Calculated properties

DFT (r2SCAN) gives rhombohedral Li$_4$Sc$_3$PuS$_8$ (R$\bar{3}$m, no. 166) a zz component of the Sc electric-field-gradient tensor in its principal axis system of 0.65 ×10²¹ V/m², a (V$_{xx}$ − V$_{yy}$)/V$_{zz}$ at the Sc site of 0.85, a magnitude of the Sc quadrupole coupling constant of 3.45 MHz and a Sc NQR frequency ν$_{NQR}$ (highest line) of 0.682 MHz. DFT (r2SCAN) gives orthorhombic SrCuO$_2$I (Cmcm, no. 63) a volume of 21 Å³ per atom. DFT (r2SCAN) gives rhombohedral YAu$_4$GaAl$_2$ (R$\bar{3}$m, no. 166) an E$_f$ of -0.5 eV/atom. r2SCAN+U gives monoclinic MgMoF$_5$ (C2/c, no. 15) a ⟨μ$_{spin}$(Mo)⟩ including induced moments of 3 μ_B.